Simulation summary

When an O atom (bonded to 3 In; 3.44 Å from the defect) at interstitial H (charge -1; as a hydroxyl; nearest metals Ga at 2.5 Å, In at 2.6 Å, In at 2.8 Å, In at 2.8 Å and In at 3.1 Å) in low-density amorphous InGaZnO4 (5.24 g/cm³) is calculated with DFT (r2SCAN) (remark: not checked against measurements; a learned potential made the glass; metals trap two of the electrons, and in HSE06 such forms are almost never as stable as charge +1; without the cell's charged background, about 0.2 eV higher per unit of positive charge; with the core hole its sign may differ), the initial-state contribution to the O 1s binding energy shift from the average over O atoms in the defect-free film is 0.08 eV and the initial-state O 1s core-level binding energy shift relative to the same atom in the defect-free structure is -0.15 eV.